Calculated properties

At the r2SCAN on HSE06 geometries level, the (Si(Hf)–Sr(Hf)) defect complex in monoclinic HfO2 (space group P21/c, #14) (charge -1, spin 1/2, about C1 symmetry, nucleus: Hf with 7 O at 2.05 to 2.23 Å, 2.16 Å from the atom with the most spin) (remark: this charge is never the stable one; the isotropic part lacks core polarization) shows an A_iso(¹⁷⁷Hf) of -10.0 MHz and a ¹⁷⁷Hf dipolar HFC A_dip (A∥ = A_iso + 2A_dip) of -0.50 MHz.